DFT results

Q: What does r²SCAN+rVV10 give for AgTaRb2Po4 (space group #5)?
A: The decomposition energy ΔE_d (compound minus competing phases) is 10 meV per atom.